First-principles data

Compound & System & Functional & Remark & Binding energy E$_{b}$ referenced to an isolated N atom, positive for a bound state, with the defect charge unchanged at +2 [eV] \\
\hline
missing O atom with N added, near the boundary of amorphous ZrO$_{2}$ on amorphous Al$_{2}$O$_{3}$ & z = 0.1 Å into amorphous Al$_{2}$O$_{3}$, with z = 0 at interface 1 & HISS & one site in one model; the defect moves or rebonds away from this site; a lower structure may be missing; includes a wider rearrangement of the stack; its depth differs with its charge; not checked against measurements & 0.71 \\